Relaxed structures from a DFT study of an adlayer of iPr-dad on Ni/Si-terminated NiSi(010) (axes b < a < c)

They can include metastable forms and reference structures, such as a clean host or a free molecule. Learned potentials proposed many of the starting structures, and made any amorphous part.

A slab (C8H16N2Ni60Si60), relaxed in rev-vdW-DF2 with the first 48 atoms held:
146
Lattice="15.2252 0 0 -4.7476 11.3801 0 0 0 27.5" pbc="T T F"
Ni 6.304 1.151 6
Ni 13.917 1.151 6
Ni 0.941 2.584 6
Ni 8.554 2.584 6
Si 3.21 2.788 6
Si 10.822 2.788 6
Si -1.292 3.429 6
Si 6.32 3.429 6
Ni 2.184 4.944 6
Ni 9.797 4.944 6
Ni 4.434 6.378 6
Ni 12.046 6.378 6
Si -0.91 6.582 6
Si 6.702 6.582 6
Si 2.2 7.222 6
Si 9.813 7.222 6
Ni -1.936 8.738 6
Ni 5.677 8.738 6
Ni 0.314 10.171 6
Ni 7.926 10.171 6
Si 2.582 10.375 6
Si 10.195 10.375 6
Si -1.92 11.015 6
Si 5.693 11.015 6
Si 4.785 0.365 7.682
Si 12.397 0.365 7.682
Si 0.283 1.005 7.682
Si 7.895 1.005 7.682
Ni 2.552 1.209 7.682
Ni 10.164 1.209 7.682
Ni 4.801 2.643 7.682
Ni 12.414 2.643 7.682
Si 0.665 4.158 7.682
Si 8.277 4.158 7.682
Si 3.775 4.798 7.682
Si 11.388 4.798 7.682
Ni -1.569 5.003 7.682
Ni 6.044 5.003 7.682
Ni 0.681 6.436 7.682
Ni 8.294 6.436 7.682
Si 4.157 7.952 7.682
Si 11.77 7.952 7.682
Si -0.345 8.592 7.682
Si 7.268 8.592 7.682
Ni 1.924 8.796 7.682
Ni 9.537 8.796 7.682
Ni -3.439 10.229 7.682
Ni 4.174 10.229 7.682
Ni 0.901 2.598 9.349
Si 3.16 2.829 9.305
Si 6.353 3.395 9.319
Ni 9.815 4.911 9.348
Ni 4.393 6.375 9.339
Si 6.646 6.614 9.279
Si 9.879 7.193 9.294
Si 10.149 10.409 9.314
Si -1.903 10.97 9.312
Ni 6.325 1.109 9.398
Ni 13.883 1.165 9.361
Ni 8.56 2.552 9.372
Si 10.829 2.762 9.378
Si -1.328 3.445 9.382
Ni 2.153 4.961 9.394
Ni 12.075 6.357 9.365
Si -0.874 6.552 9.402
Si 2.157 7.238 9.393
Ni -1.919 8.702 9.368
Ni 5.65 8.745 9.355
Ni 0.321 10.138 9.375
Ni 7.887 10.187 9.404
Si 2.578 10.344 9.359
Si 5.695 11.037 9.369
Ni 8.308 6.431 10.825
Ni 2.532 1.206 10.901
Ni 4.787 2.661 10.901
Ni 6.051 5.018 10.94
Ni 9.538 8.78 10.93
Ni -3.473 10.247 10.941
Si 4.715 0.394 10.983
Si 0.278 0.997 11.012
Si 8.236 4.176 10.988
Si 3.815 4.789 11.029
Si 11.737 7.975 11.015
Si 7.272 8.523 11.005
Ni 4.187 10.232 11.002
Si 12.391 0.392 11.113
Si 7.925 0.956 11.112
Ni 10.185 1.168 11.128
Ni 12.382 2.668 11.104
Si 0.654 4.153 11.078
Si 11.379 4.848 11.084
Ni -1.562 4.983 11.124
Si 4.197 7.931 11.051
Si -0.327 8.602 11.097
Ni 0.646 6.455 11.183
Ni 1.977 8.774 11.157
Ni 6.194 1.183 12.495
Ni 7.932 10.076 12.529
Ni 13.952 1.065 12.607
Ni 0.991 2.501 12.571
Ni 8.428 2.626 12.56
Si 3.265 2.752 12.642
Si 10.647 2.963 12.599
Ni 2.227 4.837 12.557
Ni 9.648 5.029 12.556
Ni 11.9 6.436 12.61
Si 6.908 6.545 12.643
Si 2.42 7.102 12.647
Ni 5.685 8.551 12.646
Ni -2.032 8.811 12.557
Ni 0.207 10.231 12.56
Si -1.165 3.317 12.711
Si 6.283 3.477 12.666
Ni 4.595 6.249 12.683
Si -1.097 6.72 12.703
Si 9.752 7.307 12.688
Si 10.204 10.377 12.654
Si 2.473 10.467 12.723
Si -1.925 11.101 12.66
Si 5.739 10.827 12.768
N 3.425 7.486 14.108
C 4.307 8.665 14.101
C 3.669 10.066 14.229
N 4.769 11.028 14.235
H 11.424 1.584 14.818
H 2.24 5.049 14.929
H 5.023 8.545 14.941
H 8.923 2.236 15.12
H 0.843 7.186 15.187
H 3.092 10.18 15.167
H 3.982 5.085 15.322
H 7.227 11.371 15.399
C 9.815 0.29 15.522
C 2.996 7.024 15.472
C 11.25 0.8 15.576
C 3.002 5.506 15.591
H 1.6 8.698 15.742
H 7.772 1.045 15.77
C 8.809 1.404 15.838
C 1.627 7.604 15.84
H 3.756 7.427 16.165
H 4.959 10.885 16.3
H 11.456 1.247 16.56
H 2.757 5.208 16.622
H 8.975 1.799 16.852
H 1.371 7.346 16.879

A slab (C8H16N2Ni60Si60), relaxed in rev-vdW-DF2 with the first 48 atoms held:
146
Lattice="15.2252 0 0 -4.7476 11.3801 0 0 0 27.5" pbc="T T F"
Ni 6.304 1.151 6
Ni 13.917 1.151 6
Ni 0.941 2.584 6
Ni 8.554 2.584 6
Si 3.21 2.788 6
Si 10.822 2.788 6
Si -1.292 3.429 6
Si 6.32 3.429 6
Ni 2.184 4.944 6
Ni 9.797 4.944 6
Ni 4.434 6.378 6
Ni 12.046 6.378 6
Si -0.91 6.582 6
Si 6.702 6.582 6
Si 2.2 7.222 6
Si 9.813 7.222 6
Ni -1.936 8.738 6
Ni 5.677 8.738 6
Ni 0.314 10.171 6
Ni 7.926 10.171 6
Si 2.582 10.375 6
Si 10.195 10.375 6
Si -1.92 11.015 6
Si 5.693 11.015 6
Si 4.785 0.365 7.682
Si 12.397 0.365 7.682
Si 0.283 1.005 7.682
Si 7.895 1.005 7.682
Ni 2.552 1.209 7.682
Ni 10.164 1.209 7.682
Ni 4.801 2.643 7.682
Ni 12.414 2.643 7.682
Si 0.665 4.158 7.682
Si 8.277 4.158 7.682
Si 3.775 4.798 7.682
Si 11.388 4.798 7.682
Ni -1.569 5.003 7.682
Ni 6.044 5.003 7.682
Ni 0.681 6.436 7.682
Ni 8.294 6.436 7.682
Si 4.157 7.952 7.682
Si 11.77 7.952 7.682
Si -0.345 8.592 7.682
Si 7.268 8.592 7.682
Ni 1.924 8.796 7.682
Ni 9.537 8.796 7.682
Ni -3.439 10.229 7.682
Ni 4.174 10.229 7.682
Si 6.596 6.66 9.24
Si 9.913 7.113 9.221
Si 10.097 10.483 9.222
Si -1.805 10.961 9.248
Si 3.128 2.855 9.288
Si 6.375 3.346 9.27
Ni -1.89 8.682 9.337
Ni 6.353 1.088 9.393
Ni 13.855 1.192 9.351
Ni 8.583 2.527 9.377
Ni 0.855 2.619 9.424
Si 10.843 2.718 9.392
Si -1.348 3.473 9.404
Ni 9.821 4.861 9.362
Ni 2.118 4.97 9.384
Ni 12.09 6.308 9.373
Ni 4.356 6.406 9.364
Si -0.871 6.528 9.411
Si 2.127 7.25 9.417
Ni 5.618 8.783 9.367
Ni 0.363 10.125 9.387
Ni 7.858 10.215 9.381
Si 2.638 10.315 9.423
Si 5.659 11.077 9.435
Ni 8.272 6.448 10.719
Ni 9.557 8.777 10.676
Ni -3.431 10.241 10.673
Ni 2.539 1.19 10.817
Ni 6.042 4.996 10.782
Ni 4.782 2.667 10.856
Si 8.219 4.187 10.949
Si 11.726 7.991 10.915
Si 7.304 8.526 10.933
Si 4.737 0.405 10.982
Si 0.257 0.903 11.015
Si 3.789 4.766 10.981
Ni 12.368 2.667 11.115
Si 11.332 4.826 11.15
Si 4.204 7.945 11.141
Si -0.396 8.634 11.148
Si 12.615 0.391 11.233
Si 7.973 1.046 11.151
Si 0.615 4.163 11.177
Ni -1.604 4.958 11.202
Ni 0.596 6.452 11.216
Ni 1.926 8.745 11.192
Ni 4.181 10.231 11.194
Ni 10.269 1.158 11.279
Ni 6.182 1.294 12.518
Ni 1.007 2.414 12.521
Ni 9.518 5.151 12.53
Ni 8.212 9.866 12.528
Si 3.295 2.703 12.621
Ni 8.459 2.726 12.596
Si 6.295 3.611 12.629
Ni 2.262 4.769 12.596
Ni 4.606 6.2 12.551
Si 6.949 6.415 12.64
Ni 11.783 6.53 12.566
Si 9.639 7.48 12.596
Ni 5.858 8.498 12.607
Ni -2.248 8.953 12.57
Si 10.569 10.086 12.59
Ni 0.148 10.269 12.59
Si 2.374 10.563 12.647
Si 6.029 10.726 12.633
Si -1.247 3.095 12.739
Si -1.23 6.806 12.671
Si 2.419 6.997 12.667
Si -1.948 11.232 12.67
Si 10.736 3.007 12.783
Ni 14.226 0.76 12.886
N 11.577 3.163 14.32
C 13.047 3.253 14.467
N 13.82 0.961 14.799
H 9.631 5.164 14.944
H 8.861 2.704 14.954
H 13.317 4.204 14.97
H 9.342 10.307 15.072
C 13.455 2.082 15.312
H 11.269 5.591 15.505
H 0.991 0.106 15.619
C 10.821 3.451 15.574
H 9.928 1.461 15.667
C 9.623 2.516 15.737
C 10.414 4.921 15.687
C 9.316 11.193 15.725
H 7.212 10.943 16.209
H 13.356 2.17 16.404
H 11.511 3.237 16.408
C -4.538 11.348 16.381
H 9.134 2.685 16.708
H 10.008 5.138 16.688
C 8.182 10.987 16.727
H -4.296 10.45 16.966
H 0.225 0.838 17.056
H 8.334 10.032 17.249
H 12.887 0.398 17.491

A slab (C8H16N2Ni60Si60), relaxed in rev-vdW-DF2 with the first 48 atoms held:
146
Lattice="15.2252 0 0 -4.7476 11.3801 0 0 0 27.5" pbc="T T F"
Ni 6.304 1.151 6
Ni 13.917 1.151 6
Ni 0.941 2.584 6
Ni 8.554 2.584 6
Si 3.21 2.788 6
Si 10.822 2.788 6
Si -1.292 3.429 6
Si 6.32 3.429 6
Ni 2.184 4.944 6
Ni 9.797 4.944 6
Ni 4.434 6.378 6
Ni 12.046 6.378 6
Si -0.91 6.582 6
Si 6.702 6.582 6
Si 2.2 7.222 6
Si 9.813 7.222 6
Ni -1.936 8.738 6
Ni 5.677 8.738 6
Ni 0.314 10.171 6
Ni 7.926 10.171 6
Si 2.582 10.375 6
Si 10.195 10.375 6
Si -1.92 11.015 6
Si 5.693 11.015 6
Si 4.785 0.365 7.682
Si 12.397 0.365 7.682
Si 0.283 1.005 7.682
Si 7.895 1.005 7.682
Ni 2.552 1.209 7.682
Ni 10.164 1.209 7.682
Ni 4.801 2.643 7.682
Ni 12.414 2.643 7.682
Si 0.665 4.158 7.682
Si 8.277 4.158 7.682
Si 3.775 4.798 7.682
Si 11.388 4.798 7.682
Ni -1.569 5.003 7.682
Ni 6.044 5.003 7.682
Ni 0.681 6.436 7.682
Ni 8.294 6.436 7.682
Si 4.157 7.952 7.682
Si 11.77 7.952 7.682
Si -0.345 8.592 7.682
Si 7.268 8.592 7.682
Ni 1.924 8.796 7.682
Ni 9.537 8.796 7.682
Ni -3.439 10.229 7.682
Ni 4.174 10.229 7.682
Si 10.761 2.826 9.289
Si -1.238 3.372 9.287
Ni 2.203 4.914 9.347
Si -0.959 6.628 9.294
Si 2.251 7.19 9.308
Ni -1.96 8.756 9.335
Si 2.534 10.405 9.319
Si 5.706 10.97 9.308
Ni 13.928 1.106 9.378
Ni 6.273 1.172 9.351
Ni 0.965 2.543 9.367
Ni 8.506 2.604 9.357
Si 3.225 2.756 9.388
Si 6.284 3.452 9.39
Ni 9.758 4.97 9.375
Ni 4.463 6.356 9.371
Ni 12.007 6.398 9.385
Si 6.747 6.549 9.415
Si 9.777 7.249 9.408
Ni 5.694 8.7 9.367
Ni 7.929 10.134 9.371
Ni 0.27 10.185 9.404
Si 10.181 10.338 9.35
Si -1.926 11.048 9.372
Ni 10.151 1.212 10.894
Ni 12.402 2.647 10.87
Ni -1.541 4.977 10.871
Ni 0.681 6.436 10.876
Ni 1.918 8.779 10.94
Ni 4.145 10.25 10.937
Si 12.322 0.388 10.974
Si 7.895 0.996 11.007
Si 0.646 4.172 10.988
Si 11.42 4.736 10.965
Si 4.122 7.977 11.011
Si -0.364 8.521 11.027
Ni -3.445 10.246 10.987
Si 4.803 0.406 11.086
Si 0.295 0.996 11.094
Ni 4.759 2.669 11.126
Si 8.289 4.183 11.091
Si 3.759 4.829 11.092
Ni 6.053 4.981 11.134
Si 11.835 7.977 11.105
Si 7.291 8.62 11.092
Ni 2.56 1.169 11.169
Ni 8.286 6.48 11.209
Ni 9.588 8.762 11.185
Ni 13.79 1.201 12.49
Ni 12.156 6.213 12.491
Ni 5.578 8.829 12.55
Ni 0.329 10.093 12.496
Ni 6.346 1.062 12.609
Ni 8.631 2.509 12.551
Ni 0.817 2.628 12.575
Si -1.323 3.487 12.637
Ni 9.889 4.853 12.563
Ni 2.048 5.012 12.578
Ni 4.306 6.425 12.599
Si -0.798 6.488 12.641
Ni 7.81 10.247 12.564
Si 2.605 10.375 12.648
Si 10.078 10.489 12.642
Si 10.915 2.772 12.657
Si 3.044 2.94 12.677
Si 6.468 3.306 12.694
Si 6.516 6.749 12.662
Si 2.179 7.29 12.677
Ni -1.862 8.525 12.715
Si -1.871 10.77 12.655
Si 5.682 11.122 12.665
Si 10.071 7.135 12.765
N -2.66 10.008 14.133
C -4.155 10.126 14.274
H 8.962 5.088 14.626
N 10.138 7.776 14.566
H 0.096 9.782 14.943
H -4.354 11.012 14.907
C 10.474 8.969 15.003
H 11.488 5.401 15.121
H 7.815 6.362 15.137
H 3.738 0.685 15.155
H -0.838 8.309 15.313
C 8.735 5.827 15.419
C -1.987 10.155 15.485
C -0.691 9.362 15.594
H 2.052 0.84 15.712
C 9.893 6.776 15.676
C 2.975 0.25 15.823
C 11.196 6.032 15.975
H 10.332 9.109 16.085
H 12.016 6.734 16.183
H -2.69 9.724 16.218
H 8.537 5.258 16.34
H 9.633 7.392 16.554
H -0.322 9.404 16.631
H 3.33 0.364 16.858
H 11.053 5.383 16.851

A slab (C8H16N2Ni60Si60), relaxed in rev-vdW-DF2 with the first 48 atoms held:
146
Lattice="15.2252 0 0 -4.7476 11.3801 0 0 0 27.5" pbc="T T F"
Ni 6.304 1.151 6
Ni 13.917 1.151 6
Ni 0.941 2.584 6
Ni 8.554 2.584 6
Si 3.21 2.788 6
Si 10.822 2.788 6
Si -1.292 3.429 6
Si 6.32 3.429 6
Ni 2.184 4.944 6
Ni 9.797 4.944 6
Ni 4.434 6.378 6
Ni 12.046 6.378 6
Si -0.91 6.582 6
Si 6.702 6.582 6
Si 2.2 7.222 6
Si 9.813 7.222 6
Ni -1.936 8.738 6
Ni 5.677 8.738 6
Ni 0.314 10.171 6
Ni 7.926 10.171 6
Si 2.582 10.375 6
Si 10.195 10.375 6
Si -1.92 11.015 6
Si 5.693 11.015 6
Si 4.785 0.365 7.682
Si 12.397 0.365 7.682
Si 0.283 1.005 7.682
Si 7.895 1.005 7.682
Ni 2.552 1.209 7.682
Ni 10.164 1.209 7.682
Ni 4.801 2.643 7.682
Ni 12.414 2.643 7.682
Si 0.665 4.158 7.682
Si 8.277 4.158 7.682
Si 3.775 4.798 7.682
Si 11.388 4.798 7.682
Ni -1.569 5.003 7.682
Ni 6.044 5.003 7.682
Ni 0.681 6.436 7.682
Ni 8.294 6.436 7.682
Si 4.157 7.952 7.682
Si 11.77 7.952 7.682
Si -0.345 8.592 7.682
Si 7.268 8.592 7.682
Ni 1.924 8.796 7.682
Ni 9.537 8.796 7.682
Ni -3.439 10.229 7.682
Ni 4.174 10.229 7.682
Ni 8.515 2.604 9.349
Si 10.79 2.832 9.296
Si -1.253 3.387 9.314
Si -0.95 6.6 9.328
Si 2.233 7.186 9.32
Ni 5.674 8.696 9.34
Ni 7.934 10.145 9.35
Si 2.56 10.401 9.324
Si 5.723 10.961 9.283
Ni 13.932 1.113 9.394
Ni 6.281 1.162 9.357
Ni 0.96 2.559 9.357
Si 3.229 2.768 9.376
Si 6.293 3.454 9.394
Ni 2.198 4.914 9.354
Ni 9.765 4.951 9.379
Ni 4.45 6.356 9.395
Ni 12.008 6.391 9.409
Si 6.72 6.534 9.393
Si 9.785 7.213 9.355
Ni -1.963 8.738 9.379
Ni 0.294 10.177 9.356
Si 10.214 10.38 9.367
Si -1.938 11.012 9.372
Ni 10.149 1.216 10.836
Ni 12.409 2.624 10.937
Ni 0.677 6.427 10.936
Ni 1.948 8.793 10.934
Si 12.328 0.356 11
Si 7.899 0.982 11.001
Si 0.664 4.156 11.025
Si 11.42 4.722 11.001
Ni -1.542 4.96 10.955
Si 4.147 7.993 11.033
Si -0.303 8.567 11.004
Si 7.244 8.619 11.039
Ni 9.531 8.803 10.99
Ni 4.185 10.244 10.961
Si 4.814 0.369 11.077
Si 0.311 1.005 11.096
Ni 2.578 1.188 11.073
Ni 4.786 2.653 11.11
Si 8.292 4.16 11.09
Si 3.782 4.79 11.074
Si 11.708 7.986 11.107
Ni -3.478 10.253 11.117
Ni 6.076 4.968 11.176
Ni 8.271 6.477 11.155
Ni 13.834 1.127 12.528
Ni 12.066 6.28 12.484
Ni -1.897 8.654 12.545
Ni 6.359 1.035 12.605
Ni 8.631 2.471 12.56
Ni 0.869 2.594 12.607
Ni 9.858 4.811 12.574
Ni 2.122 4.976 12.576
Ni 4.349 6.414 12.555
Si -0.9 6.59 12.611
Ni 0.383 10.085 12.566
Ni 7.748 10.158 12.634
Si -1.759 10.905 12.64
Si 5.654 11.208 12.646
Si 10.898 2.735 12.692
Si 3.106 2.891 12.704
Si 6.471 3.27 12.708
Si -1.278 3.406 12.659
Si 6.591 6.778 12.663
Si 9.903 7.101 12.731
Si 2.192 7.261 12.654
Ni 5.558 8.87 12.677
Si 2.66 10.36 12.702
Si 10.011 10.387 12.741
N 6.882 7.839 14.11
C 7.981 8.818 14.101
C 9.419 8.276 14.24
N 10.323 9.419 14.182
H 4.744 6.175 14.926
H 7.809 9.528 14.933
H -2.486 8.415 14.981
H -3.501 10.679 15.01
H 6.306 5.353 15.231
H 9.565 7.716 15.185
H 4.543 8.691 15.369
C 11.114 9.82 15.352
C 6.366 7.528 15.485
C 5.657 6.182 15.554
C -3.15 8.723 15.808
H 5.948 9.634 15.931
C 5.458 8.652 15.983
H 7.264 7.476 16.13
H 11.538 7.827 16.157
H 9.575 11.135 16.16
C 10.216 10.306 16.496
H 5.339 5.987 16.589
H -2.522 9.086 16.635
H 9.571 9.492 16.863
H 5.168 8.47 17.029
H -4.399 10.657 17.341

A slab (C8H16N2Ni60Si60), relaxed in rev-vdW-DF2 with the first 48 atoms held:
146
Lattice="15.2252 0 0 -4.7476 11.3801 0 0 0 27.5" pbc="T T F"
Ni 6.304 1.151 6
Ni 13.917 1.151 6
Ni 0.941 2.584 6
Ni 8.554 2.584 6
Si 3.21 2.788 6
Si 10.822 2.788 6
Si -1.292 3.429 6
Si 6.32 3.429 6
Ni 2.184 4.944 6
Ni 9.797 4.944 6
Ni 4.434 6.378 6
Ni 12.046 6.378 6
Si -0.91 6.582 6
Si 6.702 6.582 6
Si 2.2 7.222 6
Si 9.813 7.222 6
Ni -1.936 8.738 6
Ni 5.677 8.738 6
Ni 0.314 10.171 6
Ni 7.926 10.171 6
Si 2.582 10.375 6
Si 10.195 10.375 6
Si -1.92 11.015 6
Si 5.693 11.015 6
Si 4.785 0.365 7.682
Si 12.397 0.365 7.682
Si 0.283 1.005 7.682
Si 7.895 1.005 7.682
Ni 2.552 1.209 7.682
Ni 10.164 1.209 7.682
Ni 4.801 2.643 7.682
Ni 12.414 2.643 7.682
Si 0.665 4.158 7.682
Si 8.277 4.158 7.682
Si 3.775 4.798 7.682
Si 11.388 4.798 7.682
Ni -1.569 5.003 7.682
Ni 6.044 5.003 7.682
Ni 0.681 6.436 7.682
Ni 8.294 6.436 7.682
Si 4.157 7.952 7.682
Si 11.77 7.952 7.682
Si -0.345 8.592 7.682
Si 7.268 8.592 7.682
Ni 1.924 8.796 7.682
Ni 9.537 8.796 7.682
Ni -3.439 10.229 7.682
Ni 4.174 10.229 7.682
Si 10.789 2.832 9.297
Si -1.253 3.384 9.312
Si -0.955 6.603 9.322
Si 2.238 7.185 9.316
Ni 5.674 8.696 9.34
Si 2.56 10.405 9.321
Si 5.724 10.962 9.283
Ni 13.932 1.112 9.396
Ni 6.281 1.164 9.358
Ni 0.96 2.558 9.356
Ni 8.514 2.605 9.352
Si 3.23 2.767 9.376
Si 6.293 3.456 9.396
Ni 2.199 4.913 9.353
Ni 9.764 4.951 9.38
Ni 4.451 6.355 9.396
Ni 12.006 6.391 9.408
Si 6.72 6.535 9.392
Si 9.784 7.212 9.355
Ni -1.964 8.739 9.378
Ni 7.933 10.145 9.352
Ni 0.294 10.178 9.355
Si 10.213 10.379 9.366
Si -1.937 11.013 9.372
Ni 10.149 1.215 10.838
Ni 12.407 2.625 10.936
Ni -1.543 4.96 10.947
Ni 0.675 6.425 10.923
Ni 1.948 8.795 10.921
Si 12.327 0.355 11.004
Si 7.899 0.981 11.003
Si 0.661 4.155 11.02
Si 11.419 4.723 11
Si 4.151 7.996 11.037
Si -0.303 8.566 11
Si 7.238 8.623 11.046
Ni 9.529 8.802 10.99
Ni 4.185 10.246 10.957
Si 4.818 0.369 11.079
Si 0.313 1.006 11.098
Ni 2.58 1.188 11.076
Ni 4.787 2.653 11.111
Si 8.29 4.162 11.096
Si 3.781 4.79 11.075
Si 11.709 7.984 11.107
Ni -3.476 10.251 11.112
Ni 6.075 4.968 11.18
Ni 8.271 6.477 11.154
Ni 13.833 1.135 12.524
Ni 12.072 6.279 12.484
Ni -1.893 8.65 12.543
Ni 6.363 1.031 12.608
Ni 8.63 2.47 12.562
Ni 0.868 2.598 12.606
Ni 9.86 4.813 12.576
Ni 2.115 4.978 12.572
Ni 4.34 6.411 12.559
Si -0.892 6.585 12.61
Si 2.177 7.263 12.636
Ni 0.39 10.079 12.563
Ni 7.748 10.155 12.639
Si -1.753 10.899 12.635
Si 10.897 2.735 12.692
Si 3.105 2.894 12.705
Si 6.466 3.268 12.714
Si -1.279 3.415 12.658
Si 6.579 6.79 12.652
Si 9.91 7.102 12.731
Ni 5.546 8.885 12.694
Si 2.668 10.354 12.704
Si 10.008 10.396 12.728
Si 5.656 11.213 12.653
N 6.889 7.823 14.111
C 7.988 8.805 14.104
C 9.437 8.287 14.241
N 10.326 9.439 14.172
H 4.576 6.412 14.94
H 7.8 9.515 14.934
H -2.475 8.455 14.972
H -3.504 10.714 14.988
H 6.83 5.226 15.198
H 9.603 7.742 15.189
H 4.447 8.153 15.32
C -4.107 9.853 15.337
C 6.471 7.356 15.476
C 4.959 7.219 15.595
H 8.269 6.122 15.746
C 7.177 6.048 15.847
C -3.137 8.766 15.799
H 9.568 11.159 16.14
H 11.559 7.87 16.159
H 6.799 8.153 16.168
C 10.219 10.341 16.48
H 4.684 6.954 16.628
H -2.507 9.142 16.619
H 6.946 5.772 16.887
H 9.585 9.522 16.857
H -4.396 10.705 17.319

A slab (C16H32N4Ni60Si60), relaxed in rev-vdW-DF2 with the first 48 atoms held:
172
Lattice="15.2252 0 0 -4.7476 11.3801 0 0 0 27.5" pbc="T T F"
Ni 6.304 1.151 6
Ni 13.917 1.151 6
Ni 0.941 2.584 6
Ni 8.554 2.584 6
Si 3.21 2.788 6
Si 10.822 2.788 6
Si -1.292 3.429 6
Si 6.32 3.429 6
Ni 2.184 4.944 6
Ni 9.797 4.944 6
Ni 4.434 6.378 6
Ni 12.046 6.378 6
Si -0.91 6.582 6
Si 6.702 6.582 6
Si 2.2 7.222 6
Si 9.813 7.222 6
Ni -1.936 8.738 6
Ni 5.677 8.738 6
Ni 0.314 10.171 6
Ni 7.926 10.171 6
Si 2.582 10.375 6
Si 10.195 10.375 6
Si -1.92 11.015 6
Si 5.693 11.015 6
Si 4.785 0.365 7.682
Si 12.397 0.365 7.682
Si 0.283 1.005 7.682
Si 7.895 1.005 7.682
Ni 2.552 1.209 7.682
Ni 10.164 1.209 7.682
Ni 4.801 2.643 7.682
Ni 12.414 2.643 7.682
Si 0.665 4.158 7.682
Si 8.277 4.158 7.682
Si 3.775 4.798 7.682
Si 11.388 4.798 7.682
Ni -1.569 5.003 7.682
Ni 6.044 5.003 7.682
Ni 0.681 6.436 7.682
Ni 8.294 6.436 7.682
Si 4.157 7.952 7.682
Si 11.77 7.952 7.682
Si -0.345 8.592 7.682
Si 7.268 8.592 7.682
Ni 1.924 8.796 7.682
Ni 9.537 8.796 7.682
Ni -3.439 10.229 7.682
Ni 4.174 10.229 7.682
Ni 6.288 1.153 9.344
Si 3.189 2.786 9.347
Si 10.822 2.8 9.341
Si -1.292 3.413 9.347
Ni 2.182 4.938 9.334
Si -0.946 6.581 9.334
Si 2.238 7.217 9.328
Si 9.804 7.191 9.338
Ni 5.664 8.716 9.349
Ni 0.316 10.174 9.341
Si 2.59 10.389 9.348
Si 10.197 10.392 9.348
Si 5.705 10.982 9.314
Ni 13.917 1.137 9.363
Ni 0.918 2.568 9.406
Ni 8.532 2.595 9.371
Si 6.298 3.444 9.374
Ni 9.785 4.928 9.404
Ni 4.441 6.378 9.394
Ni 12.024 6.372 9.398
Si 6.709 6.545 9.371
Ni -1.951 8.731 9.368
Ni 7.923 10.149 9.366
Si -1.92 11.003 9.351
Ni 10.148 1.2 10.926
Ni 0.696 6.449 10.925
Si 4.784 0.376 11.039
Si 12.419 0.373 11.017
Si 7.878 0.981 11.015
Ni 2.553 1.192 11.024
Ni 4.762 2.658 11.035
Si 0.668 4.194 11.034
Si 8.223 4.199 11.047
Si 11.445 4.728 11.027
Si 3.763 4.792 11.041
Si -0.291 8.606 10.998
Si 7.255 8.562 11.002
Ni 1.959 8.81 10.983
Ni 9.548 8.779 10.958
Si 0.248 0.948 11.107
Ni 12.424 2.627 11.063
Ni -1.528 4.964 11.051
Ni 6.035 4.999 11.113
Ni 8.287 6.464 11.126
Si 4.16 8.006 11.067
Si 11.717 7.982 11.069
Ni -3.459 10.243 11.052
Ni 4.171 10.268 11.06
Ni 0.876 2.566 12.509
Ni 8.491 2.558 12.489
Ni 9.834 4.788 12.546
Ni 12.073 6.317 12.473
Ni -1.916 8.715 12.512
Ni 7.859 10.05 12.544
Ni 6.295 1.09 12.582
Ni 2.148 4.947 12.581
Ni 4.36 6.387 12.551
Si -0.899 6.684 12.557
Si 6.603 6.758 12.638
Ni 0.324 10.136 12.574
Si -1.806 10.972 12.637
Si 5.849 11.146 12.611
Si 10.764 2.644 12.663
Si 3.122 2.856 12.678
Si 6.348 3.339 12.707
Si -1.289 3.378 12.724
Si 9.925 7.086 12.692
Si 2.189 7.228 12.664
Ni 5.612 8.861 12.689
Si 10.108 10.317 12.706
Si 2.567 10.407 12.73
Ni 13.864 1.038 12.758
N 11.081 1.219 13.97
N 6.942 7.76 14.112
C 8.037 8.75 14.09
C 9.486 8.234 14.225
N 10.374 9.393 14.179
C 12.444 0.961 14.382
N 13.241 3.335 14.378
H 9.102 1.341 14.593
C 13.433 1.931 14.6
H -2.404 6.059 14.837
H 0.074 5.22 14.947
H 7.845 9.432 14.942
H 7.834 11.377 14.872
H 4.671 6.3 14.957
H -2.388 8.585 14.999
C 10.081 1.248 15.113
H -3.598 10.767 15.056
H 14.283 1.637 15.234
H 6.958 5.158 15.18
H 9.658 7.671 15.163
H 4.508 8.031 15.35
H 5.262 10.448 15.263
H 10.217 3.394 15.413
C 11.101 9.845 15.37
C 6.553 7.278 15.476
C -1.707 4.141 15.595
H 11.557 5.091 15.628
C 5.045 7.108 15.616
H 0.423 3.626 15.651
C -0.228 4.51 15.736
C 12.619 5.366 15.671
H 8.377 6.079 15.733
C 7.287 5.981 15.838
C -3.072 8.837 15.827
C 5.338 11.331 15.917
C 10.269 2.468 16.003
H 11.679 7.907 16.174
H 6.875 8.077 16.169
H 9.447 10.986 16.245
H 13.252 3.479 16.441
H 11.235 2.431 16.529
C 10.162 10.203 16.531
H 6.246 11.241 16.535
H -2.413 5.91 16.609
H 4.469 11.323 16.59
H -0.04 4.988 16.71
H 4.789 6.831 16.65
H -2.476 9.248 16.656
H 9.468 2.495 16.757
H 7.063 5.692 16.876
H 9.593 9.318 16.861
H 10.742 10.566 17.393
